First-principles data

formula	case	functional	remark	F_projectile [eV/Å]	projectile–nearest O distance [Å]	projectile position along the inward surface normal, with the highest host atom as zero [Å]
amorphous SiO2 with 4.1 Si-CH3 per nm²	one impact of a neutral 35 eV Ar atom, incident along the normal, aimed at a point 0.1 Å from the middle of the widest gap between the top atoms, on a line that passes 1.83 Å from O 1.7 Å below the top and 1.53 Å from O 2.5 Å below the top, slab at 0 K, at the moment of the greatest force on the projectile	r2SCAN molecular dynamics	one trajectory, not a mean; a learned potential made the glass	33.7	1.64	2.53